DFT results

Compound, Symmetry, Theory, Bulk modulus B [GPa]
tetragonal CoIn5Zr, "P4/mmm, #123", r²SCAN, 92